r2SCAN meta-GGA gives Ta4Nb2C5N (space group Cm) a heat of formation of -0.46 eV atom⁻¹. optB86b-vdW predicts that intermetallic Hf4RhZn (space group P4/mmm, #123) has a heat of formation of -0.42 eV atom⁻¹. r2SCAN meta-GGA gives B2NP (space group Pmc21, #26) a heat of formation of -0.43 eV atom⁻¹. HSE06 hybrid DFT predicts that SrLaKSSe2 (space group Cmcm) has a heat of formation of -1.87 eV atom⁻¹. vdW-DF2 gives the sodium silver gold carbide Na3Ag2AuC6 (space group C2/m, #12) a heat of formation of 0.05 eV atom⁻¹. HSE06 hybrid DFT gives intermetallic Mg6RuIn2 (space group P-62m, #189) (remark: doubtful: it includes the strain energy of another functional's geometry) a heat of formation of -0.10 eV atom⁻¹. HSE06 hybrid DFT gives InGa2B2As5 (space group R3m) a heat of formation of -0.01 eV atom⁻¹. r2SCAN+rVV10 gives Bi2SbAsSe2Te4 (space group Pm, #6) a heat of formation of -0.22 eV atom⁻¹. RPA@r2SCAN gives RbLiS (space group P-6m2) (remark: doubtful: it includes the strain energy of another functional's geometry) a heat of formation of -1.41 eV atom⁻¹. PET-MAD-S 1.6 (machine-learned potential) gives the sodium rubidium tantalum sulfide NaRbTa2S4 (space group P-3m1, #164) a heat of formation of -1.35 eV atom⁻¹. PET-OMat-S (machine-learned potential) gives Cu2GaBS4 (space group I-4, #82) a heat of formation of -0.46 eV atom⁻¹. r2SCAN+D4 gives In3GaPSb3 (space group R3m, #160) (remark: doubtful: it includes the strain energy of another functional's geometry) a heat of formation of -0.21 eV atom⁻¹. PET-OMat-S (machine-learned potential) gives Mg3HfZr2Ni6 (space group Immm) a heat of formation of -0.35 eV atom⁻¹. PET-OMAD-S (machine-learned potential) gives intermetallic Nb2Mo (space group I4/mmm, #139) a heat of formation of -0.10 eV atom⁻¹. r2SCAN+rVV10 predicts that the hafnium sulfide HfS (space group I41md, #109) has a heat of formation of -1.77 eV atom⁻¹. PET-OMAD-S (machine-learned potential) gives Mg3Zn3S5Se (space group P3m1, #156) a heat of formation of -1.08 eV atom⁻¹. rVV10 gives LaSeCl (space group Pmmn) a heat of formation of -2.26 eV atom⁻¹. r2SCAN+rVV10 predicts that the tin cadmium zinc oxide SnCd2ZnO4 (space group Imma, #74) has a heat of formation of -1.17 eV atom⁻¹. DFT (PBEsol) predicts that intermetallic VTa5Pt2 (space group P-4m2, #115) has a heat of formation of -0.41 eV atom⁻¹. SG4 predicts that the titanium niobium gallium carbide TiNbGaC (space group P63mc, #186) has a heat of formation of -0.77 eV atom⁻¹. r2SCAN+D3(BJ) predicts that Zn2AlNO2 (space group Cmc21, #36) has a heat of formation of -1.71 eV atom⁻¹. DFT (PBEsol) predicts that the gold gallium selenide AuGaSe2 (space group C2, #5) has a heat of formation of -0.28 eV atom⁻¹. r2SCAN+SOC gives intermetallic Ti5Ru (space group Cmmm, #65) a heat of formation of -0.28 eV atom⁻¹. AM05 predicts that the nickel indium telluride Ni3In2Te2 (space group R-3m, #166) (remark: doubtful: it includes the strain energy of another functional's geometry) has a heat of formation of -0.16 eV atom⁻¹. SG4 predicts that alpha-W2C (space group P-3m1, #164) has a heat of formation of -0.02 eV atom⁻¹. As measured, it has a formation enthalpy of -26.4 kJ/mol (298 K). rVV10 predicts that the rhenium molybdenum selenide ReMo3Se8 (space group P-6m2, #187) has a heat of formation of -0.45 eV atom⁻¹. PET-OMat-S (machine-learned potential) predicts that intermetallic AuSn2 (space group Fm-3m, #225) has a heat of formation of -0.14 eV atom⁻¹. As measured, AuSn2 (ε, Pbca) has a formation enthalpy of -0.1466 eV/atom (273 K). PET-MAD-S 1.6 (machine-learned potential) gives intermetallic Ca3In2Ga (space group Cmmm, #65) a heat of formation of -0.53 eV atom⁻¹. DFT (PBEsol) predicts that intermetallic CsK3Au2Bi2 (space group Pm, #6) has a heat of formation of -0.39 eV atom⁻¹. DFT (PBEsol) gives Lu4Si3GeS4 (space group I-42m, #121) a heat of formation of -1.33 eV atom⁻¹. HSE06 hybrid DFT predicts that TiHfTaSe6 (space group P3m1) (remark: doubtful: it includes the strain energy of another functional's geometry) has a heat of formation of -1.21 eV atom⁻¹. PET-MAD-S 1.6 (machine-learned potential) predicts that Cs3SbF6 (space group R3) has a heat of formation of -2.82 eV atom⁻¹.